DFT results

We ran r²SCAN on lithium dihydrogen phosphite in Pna2<sub>1</sub>, No. 33 and found that its square root of the per-axis mean-square displacement (MSD) of Li at 0 K is 0.084 Å, its square root of the per-axis mean-square displacement (MSD) of H at 0 K is 0.131 Å, its square root of the per-axis mean-square displacement (MSD) of P at 0 K is 0.051 Å and its square root of the per-axis mean-square displacement (MSD) of O at 0 K is 0.069 Å. When LaZn2 in Imma is calculated with r²SCAN, the square root of the per-axis mean-square displacement (MSD) of La at 0 K is 0.041 Å and the square root of the per-axis mean-square displacement (MSD) of Zn at 0 K is 0.049 Å. When ZrRuSb in F-43m is calculated with r²SCAN, the square root of the per-axis mean-square displacement (MSD) of Zr at 0 K is 0.039 Å, the square root of the per-axis mean-square displacement (MSD) of Ru at 0 K is 0.036 Å and the square root of the per-axis mean-square displacement (MSD) of Sb at 0 K is 0.035 Å. We ran r²SCAN on L12 MnPt3 in Pm-3m and found that its square root of the per-axis mean-square displacement (MSD) of Mn at 0 K is 0.041 Å and its square root of the per-axis mean-square displacement (MSD) of Pt at 0 K is 0.028 Å. When PdMgF<sub>6</sub> in P-31c, No. 163 is calculated with r²SCAN, the square root of the per-axis mean-square displacement (MSD) of Mg at 0 K is 0.052 Å, the square root of the per-axis mean-square displacement (MSD) of Pd at 0 K is 0.033 Å and the square root of the per-axis mean-square displacement (MSD) of F at 0 K is 0.061 Å. We ran r²SCAN on alpha-PtNa<sub>2</sub>O<sub>3</sub> and found that its square root of the per-axis mean-square displacement (MSD) of Na at 0 K is 0.059 Å, its square root of the per-axis mean-square displacement (MSD) of Pt at 0 K is 0.025 Å and its square root of the per-axis mean-square displacement (MSD) of O at 0 K is 0.052 Å. When Pt<sub>2</sub>FeO<sub>6</sub> in P-31m, No. 162 is calculated with r²SCAN, the square root of the per-axis mean-square displacement (MSD) of Fe at 0 K is 0.043 Å, the square root of the per-axis mean-square displacement (MSD) of Pt at 0 K is 0.025 Å and the square root of the per-axis mean-square displacement (MSD) of O at 0 K is 0.052 Å. When Be<sub>2</sub>La<sub>2</sub>GeO<sub>7</sub> in P-42<sub>1</sub>m, No. 113 is calculated with r²SCAN, the square root of the per-axis mean-square displacement (MSD) of La at 0 K is 0.032 Å, the square root of the per-axis mean-square displacement (MSD) of Be at 0 K is 0.059 Å, the square root of the per-axis mean-square displacement (MSD) of Ge at 0 K is 0.033 Å and the square root of the per-axis mean-square displacement (MSD) of O at 0 K is 0.055 Å. When caesium hexachloromolybdate(IV) in Fm-3m, No. 225 is calculated with r2SCAN+U+rVV10, the square root of the per-axis mean-square displacement (MSD) of Cs at 0 K is 0.050 Å, the square root of the per-axis mean-square displacement (MSD) of Mo at 0 K is 0.043 Å and the square root of the per-axis mean-square displacement (MSD) of Cl at 0 K is 0.064 Å. When MnY₂Se₄ in Fd3̄m is calculated with r2SCAN+rVV10, the square root of the per-axis mean-square displacement (MSD) of Y at 0 K is 0.042 Å, the square root of the per-axis mean-square displacement (MSD) of Mn at 0 K is 0.050 Å and the square root of the per-axis mean-square displacement (MSD) of Se at 0 K is 0.044 Å. We ran r2SCAN+U on iron(III) phosphate-II and found that its square root of the per-axis mean-square displacement (MSD) of Fe at 0 K is 0.041 Å, its square root of the per-axis mean-square displacement (MSD) of P at 0 K is 0.038 Å and its square root of the per-axis mean-square displacement (MSD) of O at 0 K is 0.054 Å. When sodium hexahydroxyplatinate(IV) in P-3, No. 147 is calculated with r2SCAN+rVV10, the square root of the per-axis mean-square displacement (MSD) of Na at 0 K is 0.064 Å, the square root of the per-axis mean-square displacement (MSD) of Pt at 0 K is 0.031 Å, the square root of the per-axis mean-square displacement (MSD) of O at 0 K is 0.061 Å and the square root of the per-axis mean-square displacement (MSD) of H at 0 K is 0.131 Å. We ran r²SCAN on IrCoMnSi in F-43m, No. 216 and found that its square root of the per-axis mean-square displacement (MSD) of Mn at 0 K is 0.037 Å, its square root of the per-axis mean-square displacement (MSD) of Co at 0 K is 0.039 Å, its square root of the per-axis mean-square displacement (MSD) of Ir at 0 K is 0.028 Å and its square root of the per-axis mean-square displacement (MSD) of Si at 0 K is 0.047 Å. When SrCa2As2 in P-3m1 is calculated with r2SCAN+rVV10, the square root of the per-axis mean-square displacement (MSD) of Sr at 0 K is 0.047 Å, the square root of the per-axis mean-square displacement (MSD) of Ca at 0 K is 0.053 Å and the square root of the per-axis mean-square displacement (MSD) of As at 0 K is 0.045 Å. When Mo<sub>3</sub>B<sub>2</sub> in P4/mbm, No. 127 is calculated with r²SCAN, the square root of the per-axis mean-square displacement (MSD) of Mo at 0 K is 0.031 Å and the square root of the per-axis mean-square displacement (MSD) of B at 0 K is 0.056 Å. We ran r²SCAN on W<sub>7</sub>Ta in Im-3m, No. 229 and found that its square root of the per-axis mean-square displacement (MSD) of Ta at 0 K is 0.025 Å and its square root of the per-axis mean-square displacement (MSD) of W at 0 K is 0.025 Å.